## monoclinic hafnium dioxide [P21/c, no. 14], nickel-for-hafnium substitution (NiHf), charge +1, spin 1/2, about C1 symmetry, nucleus: Ni with 6 O at 1.84 to 2.06 Å, part of the defect, 1.95 Å from the atom with the most spin
PBEsol on HSE06 geometries results
remark: transition-metal guests' couplings missed their lab check; a lower, rearranged state exists; the ground state is unsure; much of the isotropic part may be the PAW potential's error; the orbital term is left out, and may be large
⁶¹Ni isotropic hyperfine coupling constant a_iso: 12.2 MHz